formula, space group, theory, result
Br6CaLi2Pb, "R3, No. 146", r2SCAN+rVV10, cell volume per atom 28.1 Å^3/atom
AgAl5Ni4, "P4/mmm, No. 123", r2SCAN, bulk modulus B_0 154 GPa
BaScIO6, P312, r2SCAN, mean net atomic charge of Ba from Bader analysis 1.72 e; mean net atomic charge of Sc from Bader analysis 2.12 e; mean net atomic charge of I from Bader analysis 3.65 e; mean net atomic charge of O from Bader analysis -1.25 e
O24P6SbV3, "P1, No. 1", r2SCAN, electron m* at 7° relative to [01−1] 12 m₀; effective electron mass at 11° to the a* axis 42 m₀